DFT results

We ran r2SCAN+D4 on Mg₈Sb₃AsN₂ (Amm2) (remark: doubtful: it includes the strain energy of another functional's geometry) and found that its enthalpy of mixing ΔH_mix from the I4/mmm end members Mg₄Sb₂N and Mg₄As₂N is 11.59 meV atom⁻¹.